Computed values

| Compound | Symmetry | System | Functional | Remark | Result |
|---|---|---|---|---|---|
| AgCuCdSiTe₄ | I4̄, No. 82 | electrons | r2SCAN with spin–orbit coupling | The undoped crystal's own electrons and holes change the coefficient by 10 μV/K or more up to 10¹⁸ per cm³ at 900 K, and the second set's often at heavier doping and lower temperature too. Those values hang on the gap, and on giving electrons and holes the same relaxation time. r2SCAN usually makes a gap too narrow. HSE06 gives these bands a gap of 0.96 eV | S at carrier concentration 1e+18 cm⁻³ and T = 900 K -271 μV K⁻¹; S at carrier concentration 1e+19 cm⁻³ and T = 900 K -308 μV K⁻¹; S at carrier concentration 1e+20 cm⁻³ and T = 900 K -162 μV K⁻¹ |
| Li₃VO₄·6H₂O | R3, No. 146 | electrons | r2SCAN with spin–orbit coupling | The electrons are so heavy that they may hop rather than move in bands, which the calculation assumes | S at carrier concentration 1e+18 cm⁻³ and T = 900 K -831 μV K⁻¹; S at carrier concentration 1e+19 cm⁻³ and T = 900 K -633 μV K⁻¹; S at carrier concentration 1e+20 cm⁻³ and T = 900 K -434 μV K⁻¹; S at carrier concentration 1e+21 cm⁻³ and T = 900 K -231 μV K⁻¹ |
| Ba₄Nb₂WO₁₂ | R3m, No. 160 | holes | r2SCAN with spin–orbit coupling | The holes are so heavy that they may hop rather than move in bands, which the calculation assumes | S at carrier concentration 1e+18 cm⁻³ and T = 900 K 858 μV K⁻¹; S at carrier concentration 1e+19 cm⁻³ and T = 900 K 660 μV K⁻¹; S at carrier concentration 1e+20 cm⁻³ and T = 900 K 461 μV K⁻¹; S at carrier concentration 1e+21 cm⁻³ and T = 900 K 260 μV K⁻¹ |
| Rb6AlSb3 | P21/m | holes | r2SCAN with spin–orbit coupling | The undoped crystal's own electrons and holes change the coefficient by 10 μV/K or more up to 10¹⁸ per cm³ at 600 K and up to 10¹⁹ at 900 K, and the second set's often at heavier doping and lower temperature too. Those values, of which some even have their sign reversed, hang on the gap, and on giving electrons and holes the same relaxation time. r2SCAN usually makes a gap too narrow. HSE06 gives these bands a gap of 0.89 eV | S at carrier concentration 1e+18 cm⁻³ and T = 900 K -258 μV K⁻¹; S at carrier concentration 1e+19 cm⁻³ and T = 900 K 394 μV K⁻¹; S at carrier concentration 1e+20 cm⁻³ and T = 900 K 267 μV K⁻¹; S at carrier concentration 1e+21 cm⁻³ and T = 900 K 75 μV K⁻¹ |